| Compound | Case | Theory | Remark | Result |
|---|---|---|---|---|
| clean (110) surface of tantalum | surface Ta atom (bonded to H and 10 Ta, and to C and Si of the adsorbate; 0.1 Å above the adsorbate-free surface's top heavy atom) beside reacted SiMe2(NMe2)2 (split into C4H12NSi (on Ta), C2H5N (on Ta) and H (on Ta)), surface coverage 0.81 nm⁻² | RPBE ΔSCF on r²SCAN+rVV10 geometries | its lab check passed, but had no case like this; other products may be lower | core-level Ta 4f7/2 binding energy (from the Fermi level, calibrated to one measured line) 22.09 eV; core-level Ta 4f7/2 binding-energy shift (relative to the substrate's own line) 0.52 eV |
| monoclinic HfO2(-111) hydroxylated to 2.3 bridged and 2.3 terminal OH groups/nm² | Ta atom (in C8H24N4Ta; bonded to 4 N, and to 2 O of the surface) of the adsorbed product of the step O-H* + Ta(NMe2)5 → O-Ta(NMe2)4* + HNMe2, surface coverage 0.76 nm⁻² | HSE06 ΔSCF on r²SCAN+rVV10 geometries | its lab check passed, but had no case like this; its calibration, in a metal, may not carry over; the product may have lower forms; less sure for a transition metal in a compound | core-level Ta 4f7/2 binding energy (from the vacuum level of the adsorbate-free surface, calibrated to one measured line) 30.18 eV |
| amorphous Ta2O5 with 4.7 OH per nm² | surface Ta atom (bonded to 6 O, and to O of the adsorbate; 3.7 Å below the adsorbate-free surface's top heavy atom) beside the adsorbed product of the step O-Hf(C5H5)(NMe2)2* + H2O → O-Hf(C5H5)(NMe2)(OH)* + HNMe2 (earlier: HfCp(NMe2)3 binds at O-H and loses NMe2 as HNMe2), coverage 0.79 per nm² | r²SCAN ΔSCF on r²SCAN+rVV10 geometries | its lab check passed, but had no case like this; one small patch, and a learned potential made the glass; the surface is metastable, as it has a lower form; its calibration, in a metal, may not carry over; the product may have lower forms; less sure for a transition metal in a compound | core-level Ta 4f7/2 binding energy (from the vacuum level of the adsorbate-free surface, calibrated to one measured line) 31.00 eV |
| clean, distorted cubic TaN(100) surface | surface Ta atom (bonded to 5 N, and to S of the adsorbate; 0.6 Å below the adsorbate-free surface's top heavy atom) beside intact adsorbed MeSH, surface coverage 0.65 nm⁻² | PBEsol ΔSCF on r²SCAN+rVV10 geometries | its lab check passed, but had no case like this; the thin slab distorts; the surface is metastable, as it has a lower form; the slab is probably too thin, so it may be 0.4 eV off; its calibration, in a metal, may not carry over | core-level Ta 4f7/2 binding energy (from the Fermi level, calibrated to one measured line) 23.72 eV |
| (0001) face of hexagonal-phase La2O3 after hydroxylation, with OH at an areal density of 10.0 nm⁻² | Ta atom (in C6H18N3Ta; bonded to 3 N, and to 3 O of the surface) of the adsorbed product of the step O-H* + O-Ta(NMe2)4* → (O)2Ta(NMe2)3* + HNMe2 (earlier: Ta(NMe2)5 binds at O-H and loses NMe2 as HNMe2), surface coverage 0.83 nm⁻² | HSE06 ΔSCF on r²SCAN+rVV10 geometries | its lab check passed, but had no case like this; one of several forms of this termination; the surface is metastable, as it has a lower form; its calibration, in a metal, may not carry over; the product may have lower forms; a little less sure, as it converged slowly; less sure for a transition metal in a compound | core-level Ta 4f7/2 binding energy (from the vacuum level of the adsorbate-free surface, calibrated to one measured line) 28.13 eV |